{"compound": "Pb3Se2Te", "space_group": "Imm2", "system": "on the lattice of Hg3Se2Te", "method": "optB88-vdW", "lowest optical phonon at the zone centre (negative if imaginary) [cm⁻¹]": 11.80}
{"compound": "MnCoAl", "space_group": "P4/nmm", "method": "optB88-vdW+SOC", "computed band gap [eV]": 0.00}
{"compound": "Lu3CuAg2O6", "space_group": "C2/m, #12", "method": "DFT-r2SCAN", "mean electron mass [m_e]": 0.57}
{"compound": "Zr2RuPd", "space_group": "Fm-3m, #225", "method": "MS2", "volume [Å³/atom]": 17.7}
{"compound": "Ag2Ga2S3Te", "space_group": "P3m1, #156", "method": "r2SCAN+D3(BJ)", "density of states within about 0.2 eV of the Fermi level [states/eV per atom]": 0.271}
{"compound": "Ca2AuGa", "space_group": "Fm-3m, #225", "method": "SCAN", "volume [Å³/atom]": 23.3}
{"compound": "Ir2CoNi", "space_group": "C2/m, #12", "system": "-0.75% uniaxial strain along [100]", "method": "N12", "density of states within about 0.2 eV of the Fermi level [states/eV per atom]": 1.487, "mean Fermi velocity [10⁵ m/s]": 3.041, "spin polarisation near the Fermi level [%]": -12.94, "largest spin moment on one atom [μB]": 1.285, "energy relative to the unstrained cell [meV/atom]": 1.023, "uniaxial stress, positive in tension [GPa]": -3.215}
{"compound": "BeZnSeTe", "space_group": "P3m1, #156", "method": "DFT (LDA)", "energy of formation [eV/atom]": -0.53}
{"compound": "BaLiN", "space_group": "I4mm, #107", "method": "SevenNet-l3i5 (machine-learned potential)", "energy of formation [eV/atom]": 0.10}
{"compound": "Pb6SiO8", "space_group": "F-43m", "method": "DFT-r2SCAN", "hole mass (harmonic mean over directions) [m_e]": 2.168}
{"compound": "ordered NiGa0.25Al0.75", "space_group": "P4/mmm, #123", "method": "PET-OMat-S (machine-learned potential)", "lowest optical phonon at the zone centre (negative if imaginary) [cm⁻¹]": 104.3}
{"compound": "MgCdZn3O5", "space_group": "R3m, #160", "method": "DFT-PBEsol", "lowest optical phonon at the zone centre (negative if imaginary) [cm⁻¹]": 36.57, "lattice thermal conductivity across the c axis at 300 K [W/(m K)]": 17.64, "mean lattice thermal conductivity at 300 K with a single isotope of each element [W/(m K)]": 14.48}